DFT results

r2SCAN run on Cu4Zn2SiGeSe8 (space group Amm2) finished: formation energy per atom = -0.46 eV atom⁻¹
HSE06 run on Zn2Eu (space group Imma, #74) finished: formation energy per atom = -0.25 eV atom⁻¹
SevenNet-0+D3(BJ) (machine-learned potential) run on PdBaS2 (space group Cmcm, #63) finished: formation energy per atom = -1.33 eV atom⁻¹
HSE06 run on Ag3Ca3AsSb2 (space group P-62m, #189) (remark: doubtful: it includes the strain energy of another functional's geometry) finished: formation energy per atom = -0.80 eV atom⁻¹
r²SCAN+D3(BJ)-ATM run on TiSn2TaS8 (space group P2/m) finished: formation energy per atom = -0.96 eV atom⁻¹
r²SCAN+D3(BJ)-ATM run on Zr4CN3 (space group P-3m1, #164) finished: formation energy per atom = -1.69 eV atom⁻¹
PBEsol run on Ni4CaSrF12 (space group C2/m, #12) finished: formation energy per atom = -2.38 eV atom⁻¹
r²SCAN+rVV10 run on CuAsSe2 (space group Pnma, #62) finished: formation energy per atom = -0.14 eV atom⁻¹; vs measured: CuAsSe2 (phase not stated): formation enthalpy -73.8 kJ/mol (298 K, EMF)
PBEsol run on NiNbB2 (space group Pnma, #62) finished: formation energy per atom = -0.70 eV atom⁻¹
r²SCAN+SOC run on AuPb2I7 (space group P-1, #2) (remark: doubtful: it includes the strain energy of another functional's geometry) finished: formation energy per atom = -0.60 eV atom⁻¹
r2SCAN run on AlSc2N3 (space group P21/m, #11) finished: formation energy per atom = -1.85 eV atom⁻¹
PET-OMat-S (machine-learned potential) run on Al5Co2Ta (space group I4/mmm, #139) finished: formation energy per atom = -0.43 eV atom⁻¹
HSE06 run on Al2In2CaSrSe8 (space group P422, #89) finished: formation energy per atom = -1.27 eV atom⁻¹
PBEsol run on TiPt3NiSi3 (space group Cmm2, #35) finished: formation energy per atom = -0.60 eV atom⁻¹
PBEsol run on TaHfN2 (space group P-3m1, #164) finished: formation energy per atom = -1.26 eV atom⁻¹
r2SCAN run on TiMo4 (space group R-3m) finished: formation energy per atom = -0.14 eV atom⁻¹